We ran r2SCAN+rVV10 on Ba3IrPt (R-3m) and found that its barium 5d density of states at the Fermi energy per eV per barium atom is 0.37, its iridium 5d density of states at the Fermi energy per eV per iridium atom is 0.86 and its platinum 5d density of states at the Fermi energy per eV per platinum atom is 0.039.
When Hf4MnPd (P4/mmm) is calculated with DFT-r2SCAN, the ⟨V_Bader⟩(Hf) is 18.4 Å³, the ⟨V_Bader⟩(Mn) is 20.1 Å³ and the ⟨V_Bader⟩(Pd) is 22.1 Å³.
We ran DFT-r2SCAN on ScHf4Ru5 (P4/mmm) and found that its average Bader charge of Sc is 1.53 e, its average Bader charge of Hf is 1.58 e and its average Bader charge of Ru is -1.57 e.
When C14H12N2O10Pd (P-1) is calculated with r2SCAN+rVV10, the convex hull distance ΔE_hull is 185 meV atom⁻¹, the cohesive energy of the solid is 5.13 eV atom⁻¹ and the density is 2.08 g/cm^3.